First-principles data

Q: What does r2SCAN+rVV10 give for lithium beryllium antimonide (LiBeSb) (space group Pnma)?
A: The crystallographic density Dx is 4.35 g/cm^3, the signed distance to the hull of all other phases (positive above) is 67 meV per atom and the crystal binding energy relative to isolated atoms is 3.04 eV atom⁻¹.

Task: estimate the r²SCAN result for lithium neodymium titanium oxide (Li2Nd2Ti3O10) (space group P21/c).
Answer: crystallographic density Dx 5.25 g/cm^3 and signed distance to the hull of all other phases (positive above) 4 meV per atom

Q: What does r2SCAN+rVV10 give for ordered MnSe0.75S0.25 (space group Pmm2)?
A: The crystallographic density Dx is 5.40 g/cm^3, the signed distance to the hull of all other phases (positive above) is 10 meV per atom and the crystal binding energy relative to isolated atoms is 4.09 eV atom⁻¹.

Task: estimate the GGA-PBEsol result for scandium cobalt boride (ScCo3B2) (space group P6/mmm).
Answer: crystallographic density Dx 6.79 g/cm^3 and electronic density of states at the Fermi level N(EF) 0.46 per eV per atom

Q: What does r²SCAN give for lithium niobium silicide (Li2Nb3Si4) (space group Amm2)?
A: The crystallographic density Dx is 5.20 g/cm^3, the signed distance to the hull of all other phases (positive above) is 167 meV per atom, the crystal binding energy relative to isolated atoms is 4.92 eV atom⁻¹ and the electronic density of states at the Fermi level N(EF) is 0.49 per eV per atom.

Task: estimate the r²SCAN result for scandium tantalum phosphide (ScTaP2) (space group P63/mmc).
Answer: crystallographic density Dx 7.01 g/cm^3, signed distance to the hull of all other phases (positive above) 145 meV per atom, crystal binding energy relative to isolated atoms 5.90 eV atom⁻¹ and electronic density of states at the Fermi level N(EF) 0.11 per eV per atom

Q: What does GGA-PBE give for Cs2As2N (space group Fmmm)?
A: The crystallographic density Dx is 3.92 g/cm^3, the signed distance to the hull of all other phases (positive above) is 223 meV per atom and the crystal binding energy relative to isolated atoms is 2.68 eV atom⁻¹.

Q: What does r2SCAN+rVV10 give for Li3NbO4 (trilithium niobate) (space group Cmcm)?
A: The crystallographic density Dx is 4.06 g/cm^3, the signed distance to the hull of all other phases (positive above) is 61 meV per atom and the crystal binding energy relative to isolated atoms is 5.48 eV atom⁻¹.